{"compound": "alpha-cristobalite SiO2 (101) surface carrying 4.9 × 10¹⁴ single silanols/cm²", "system": "band of the bend of OH bonded to Si (mixed with the Si-O stretch of OH bonded to Si; motion of the slab's own bonds; 2 modes per cell) at the reacting site before the step O-H* + SiMe3Cl → O-SiMe2Cl* + CH4, cell area 1.6 nm²", "method": "PBEsol", "remark": "not checked against measurements; rough, from few k-points", "in-plane IR intensity per cell (x + y) [km/mol]": 210}